{"compound": "interface between amorphous Hf₂Nd₂O₇ and 4H-SiC", "method": "r2SCAN meta-GGA", "remark": "a learned potential made the glass", "mass density of the insulator [g/cm³]": 7.869, "high-frequency dielectric constant of the insulator": 4.094}
{"compound": "interface between amorphous La₀.₇Sc₀.₃O₁.₅ and InGaAs₂", "method": "r2SCAN meta-GGA", "remark": "a learned potential made the glass; this method failed its lab check", "mass density of the insulator [g/cm³]": 5.447, "high-frequency dielectric constant of the insulator": 4.137}
{"compound": "interface between amorphous Ga₀.₇Zr₀.₃O₁.₆₅ and Si", "method": "r2SCAN meta-GGA", "remark": "a learned potential made the glass; this method failed its lab check", "mass density of the insulator [g/cm³]": 5.036, "high-frequency dielectric constant of the insulator": 3.700}
{"compound": "amorphous Ta0.8Al0.2O2.3 on 4H-SiC", "method": "r2SCAN meta-GGA", "remark": "a learned potential made the glass", "mass density of the insulator [g/cm³]": 6.375, "high-frequency dielectric constant of the insulator": 3.744}